Simulation summary

formula; symmetry; case; functional; effective mass of electrons [m_e]
Mg2ZnO3; I4/mmm; biaxially strained by +0.75% in the (001) plane; MS2; 0.29